| crystal | space group | system | method | H···O distance to the nearest acceptor that the O–H bond points toward [Å] | R(O···O) to the nearest acceptor faced by the O–H group [Å] | angle at H between the donor O and the nearest acceptor (O) that the O-H group faces [degrees] |
|---|---|---|---|---|---|---|
| monoclinic hafnium dioxide | P21/c | H–Mg complex (H_{i}–Mg_{Hf}), charge -1, C1 symmetry, atom: the defect's H, with 1 O, 1 Mg and 1 Hf as neighbours | r²SCAN | 1.72 | 2.6 | 146 |